* tetragonal BaAgNiP2 [#119]: LAK calculated bandgap 0.0 eV
* tetragonal AlNbO4 [#115], P = 20 GPa: GLLB-SC (remark: doubtful) electron band mass 1.05 m_e
* cubic Mo2Co [#225], P = 5 GPa: PBE calculated bandgap 0.0 eV
* GeSi3C4 [Cm]: PBEsol calculated bandgap 2.1 eV
* trigonal Cd3S2Se [#156], -3% (0001) biaxial strain, out-of-plane dimension fixed: PBE average nearest-neighbor distance ⟨d_NN⟩ 2.538 Å, minimum first-shell coordination distance d_min of S 2.518 Å, maximum first-shell S–neighbour separation r_max 2.533 Å
* monoclinic ordered WSe1.75S0.25 [#8], under biaxial strain of -3% in the (001) plane: GFN1-xTB (tight binding) electron band mass 0.50 m_e
* monoclinic TiMoS3 [#11], under biaxial strain of -2.25% in the (001) plane: r2SCAN lattice parameter a 5.999 Å, unit-cell parameter b 3.212 Å, lattice constant c 8.840 Å, ρ_calc 4.848 g/cm^3, average nearest-neighbor distance ⟨d_NN⟩ 2.381 Å, minimum first-shell coordination distance d_min of Mo 2.336 Å
* hexagonal InVP2I2 [#187], under biaxial strain of -0.5% in the (0001) plane: PBE+D3(BJ) lattice strain perpendicular to the (0001) planes 0.103 %